formula, symmetry, system, method, remark, result
BaSrGeO4, P21/m, "neutral Ba interstitial, 28-atom cell, from the pure elements", DFT-LDA, doubtful: it includes the strain energy of another functional's geometry, E_form 0.1 eV
Ti6PtAu, Pm-3, "neutral Ti-on-Au antisite, 32-atom cell, from the pure elements", r²SCAN+rVV10, doubtful: it includes the strain energy of another functional's geometry, E_form 2.4 eV
V9Mo2, C2/m, "(110) surface, 7.9 Å film", GGA-PBEsol, -, E_vac − EF 4.1 eV
TiRhPtCu, P-1, -, SCAN+rVV10, -, density of states N(E) averaged over approximately EF ± 0.4 eV 0.289 states/eV per atom
scheelite zirconium germanate, -, "Bi replacing Zr, 12.5% Bi-doped", r²SCAN+D3(BJ)-ATM, "doubtful: a missing or small moment may come from starting with too little spin, or none", calculated widest gap in the density of states around EF 3.263 eV; calculated energy gap between occupied and unoccupied states 0.000 eV
TiMo2Al8, Cm, "neutral vacancy on the Al sublattice (site 8 of 8), pure-element reservoirs, 33-atom supercell", GGA-PBEsol, -, E_form 2.1 eV
Sc4InBiN2(11-20) slab, P-6m2, d_slab = 6.6 Å, HSE, -, E_vac − EF 3.4 eV
orthorhombic Ti3Sn(110) slab, -, d_slab = 5.0 Å, GGA-PBEsol, -, E_surf 1.7 J/m^2
IrSbP, P2_1/c, -, sX-LDA, -, calculated lowest direct band-gap energy E_dir 0.858 eV
AgCu2Al5, Cm, "neutral Cu vacancy (next to 2 Ag, 5 Al and 5 Cu), 24-atom cell, from the pure elements", GGA-PBEsol, -, E_form 0.8 eV
TiNb2Ga4, I4/mmm, -, r²SCAN, -, E_form -0.4 eV per atom
Pt6Ni5Zn, Immm, -, r²SCAN, -, density of states N(E) averaged over approximately EF ± 0.4 eV 0.900 states/eV per atom; DOS spin polarization near EF -57.96 %; maximum site-projected spin moment 1.056 Bohr magnetons